[DD-PBE0 on HSE06 geometries] monoclinic ZrO2 in P21/c, C on O's site next to C on O's site, charge +1, spin 1/2, on the O site with 3 Zr at a mean 2.09 Å and the O site with 3 Zr at a mean 2.09 Å, about C1 symmetry, nucleus: Zr with 5 O at 2.09 to 2.20 Å and 2 C at 2.24 to 2.33 Å, 2.33 Å from the atom with the most spin (remark: hardly checked against measurements for such a metal; the orbital term is left out, and may be large; the isotropic part lacks core polarization): axial ⁹¹Zr hyperfine coupling b (A∥ = a + 2b) = -16.4 MHz
[HSE06] ordered Hf₀.₅Zr₀.₅O₂ in Pc, No. 7, F(O)–Ga(Hf) pair, polar orthorhombic phase, Hf and Zr in alternate (001) planes, charge +1, spin 1/2, on the O site with 2 Hf and 1 Zr at a mean 2.11 Å, about C1 symmetry, nucleus: Zr with 7 O at 2.02 to 2.37 Å, 2.37 Å from the atom with the most spin (remark: a lower, rearranged state exists; the isotropic part lacks core polarization): axial ⁹¹Zr hyperfine coupling b (A∥ = a + 2b) = 0.33 MHz